Calculated properties

According to r²SCAN, CaLaAuCu in F-43m has a volume of 24.3 Å³/atom.